Calculated properties

We ran r2SCAN+rVV10 on FrAs₄O₆Cl [P6/mmm] (at 300 K) and found that its frequency ω at which the normalized cumulative κ_L reaches 50% is 138 1/cm and its frequency ω at which the normalized cumulative κ_L reaches 90% is 236 1/cm.
We ran r2SCAN+rVV10 on silver aluminum selenide (AgAl₅Se₈) [P4̄2m] (at 300 K) and found that its frequency ω at which the normalized cumulative κ_L reaches 50% is 47 1/cm and its frequency ω at which the normalized cumulative κ_L reaches 90% is 114 1/cm.
When Sc2S3 [Pnma] (at 300 K) is calculated with r2SCAN meta-GGA, the frequency ω at which the normalized cumulative κ_L reaches 50% is 69 1/cm and the frequency ω at which the normalized cumulative κ_L reaches 90% is 277 1/cm.
We ran r2SCAN+rVV10 on RhPS₄ [P1̄] (at 600 K) and found that its frequency ω at which the normalized cumulative κ_L reaches 50% is 49 1/cm and its frequency ω at which the normalized cumulative κ_L reaches 90% is 163 1/cm.
We ran r2SCAN meta-GGA on chromium germanide (Cr₅Ge₃) [I4/mcm] (at 600 K) and found that its frequency ω at which the normalized cumulative κ_L reaches 50% is 69 1/cm and its frequency ω at which the normalized cumulative κ_L reaches 90% is 195 1/cm.
We ran r2SCAN+rVV10 on iron tantalum telluride (Fe₂TaTe₃) [P2₁/m] (at 600 K) and found that its frequency ω at which the normalized cumulative κ_L reaches 50% is 29 1/cm and its frequency ω at which the normalized cumulative κ_L reaches 90% is 68 1/cm.
When cobalt iron chromium oxide (CoFeCrO₄) [Imma] (at 300 K) is calculated with r2SCAN+U, the frequency ω at which the normalized cumulative κ_L reaches 50% is 76 1/cm and the frequency ω at which the normalized cumulative κ_L reaches 90% is 217 1/cm.
When MnZn₄OS₄ [Cm] (at 600 K) is calculated with r2SCAN meta-GGA, the frequency ω at which the normalized cumulative κ_L reaches 50% is 46 1/cm and the frequency ω at which the normalized cumulative κ_L reaches 90% is 101 1/cm.
When anosovite-type Ta₃N₅ (at 300 K) is calculated with r2SCAN meta-GGA, the frequency ω at which the normalized cumulative κ_L reaches 50% is 62 1/cm and the frequency ω at which the normalized cumulative κ_L reaches 90% is 183 1/cm.
When VCu₃Te₂Se₂ [Cmm2] (at 300 K) is calculated with r2SCAN meta-GGA, the frequency ω at which the normalized cumulative κ_L reaches 50% is 36 1/cm and the frequency ω at which the normalized cumulative κ_L reaches 90% is 67 1/cm.
When low-temperature monoclinic BiPO₄ (at 300 K) is calculated with r2SCAN meta-GGA, the frequency ω at which the normalized cumulative κ_L reaches 50% is 59 1/cm and the frequency ω at which the normalized cumulative κ_L reaches 90% is 468 1/cm.
We ran r2SCAN+U on nickel cobalt manganese fluoride (NiCoMnF₆) [P4₂nm] (at 300 K) and found that its frequency ω at which the normalized cumulative κ_L reaches 50% is 76 1/cm and its frequency ω at which the normalized cumulative κ_L reaches 90% is 200 1/cm.
When BiScIrO6 [P-31c] (at 300 K) is calculated with r2SCAN meta-GGA, the frequency ω at which the normalized cumulative κ_L reaches 50% is 52 1/cm and the frequency ω at which the normalized cumulative κ_L reaches 90% is 286 1/cm.
We ran r2SCAN meta-GGA on Cd₄OF₆ [P4₂/nmc] (at 300 K) and found that its frequency ω at which the normalized cumulative κ_L reaches 50% is 42 1/cm and its frequency ω at which the normalized cumulative κ_L reaches 90% is 124 1/cm.
We ran r2SCAN+rVV10 on SnGeOF₂ [C2/m] (at 300 K) and found that its frequency ω at which the normalized cumulative κ_L reaches 50% is 34 1/cm and its frequency ω at which the normalized cumulative κ_L reaches 90% is 359 1/cm.
When indium aluminum nitride (InAl₃N₄) [Cm] (at 600 K) is calculated with r2SCAN meta-GGA, the frequency ω at which the normalized cumulative κ_L reaches 50% is 99 1/cm and the frequency ω at which the normalized cumulative κ_L reaches 90% is 335 1/cm.
When dolomite-type MgSnB₂O₆ (at 600 K) is calculated with r2SCAN meta-GGA, the frequency ω at which the normalized cumulative κ_L reaches 50% is 99 1/cm and the frequency ω at which the normalized cumulative κ_L reaches 90% is 282 1/cm.
When zinc gallium aluminum telluride (ZnGaAlTe₄) [I4̄] (at 600 K) is calculated with r2SCAN+rVV10, the frequency ω at which the normalized cumulative κ_L reaches 50% is 34 1/cm and the frequency ω at which the normalized cumulative κ_L reaches 90% is 68 1/cm.
We ran r2SCAN+rVV10 on BaGa2Te2S2 [Cccm] (at 600 K) and found that its frequency ω at which the normalized cumulative κ_L reaches 50% is 37 1/cm and its frequency ω at which the normalized cumulative κ_L reaches 90% is 130 1/cm.
When lanthanum vanadium oxide (LaV₃O₉) [P2₁/m] (at 300 K) is calculated with r2SCAN meta-GGA, the frequency ω at which the normalized cumulative κ_L reaches 50% is 59 1/cm and the frequency ω at which the normalized cumulative κ_L reaches 90% is 378 1/cm.
When mullite-type Mn₂BiO₅ (at 600 K) is calculated with r2SCAN+U, the frequency ω at which the normalized cumulative κ_L reaches 50% is 53 1/cm and the frequency ω at which the normalized cumulative κ_L reaches 90% is 304 1/cm.
When CoMn5O12 [C2/m] (at 300 K) is calculated with r2SCAN+U+rVV10, the frequency ω at which the normalized cumulative κ_L reaches 50% is 156 1/cm and the frequency ω at which the normalized cumulative κ_L reaches 90% is 308 1/cm.
We ran r2SCAN+rVV10 on Cs₃BAs₂ [C2/c] (at 300 K) and found that its frequency ω at which the normalized cumulative κ_L reaches 50% is 20 1/cm and its frequency ω at which the normalized cumulative κ_L reaches 90% is 57 1/cm.
When manganese vanadium oxide (Mn₂VO₆) [P4₂/mnm] (at 600 K) is calculated with r2SCAN+U, the frequency ω at which the normalized cumulative κ_L reaches 50% is 126 1/cm and the frequency ω at which the normalized cumulative κ_L reaches 90% is 310 1/cm.